[DFT-PBEsol] Mn2Co3Al [Cmmm], (010) slab, film thickness 11.9 Å: specific surface energy = 3.06 J/m^2